First-principles data

zinc-blende GaP (F-43m), Au on Ga's site, charge +1, spin 3/2, about Td symmetry, nucleus: P with 3 Ga at 2.36 to 2.37 Å and 1 Au at 2.42 Å, 2.42 Å from the atom with the most spin, mean of 4 alike by HSE06 (remark: the ground state is unsure; the isotropic part lacks core polarization) → eigenvalue of A(³¹P) closest to zero 11.0 MHz, ³¹P hyperfine parameter A_yy (principal value of intermediate magnitude) 11.0 MHz, largest-magnitude eigenvalue of A(³¹P) 112 MHz